Simulation summary

crystal  space group  case  method  remark  total spin moment per cell [μ_B]  maximum local spin moment [μ_B]
GaBN2  P3m1, No. 156  substitutional lead on the gallium site (site 1 of 3), substituted fraction x = 1/12  PBEsol  -  1  0.268
InGaPAs  P3m1, No. 156  neutral arsenic-site vacancy (next to 3 Ga and 1 In), 32-atom supercell  PBE  doubtful  0.317  0.027
In2GeSiO7  Cm, No. 8  substitutional nitrogen on the oxygen site (site 1 of 5), substituted fraction x = 1/21  WC  -  1  0.761
MgCr2O4  I41/amd  neutral Cr-on-Mg antisite, 28-atom cell  PBE  -  4  3.342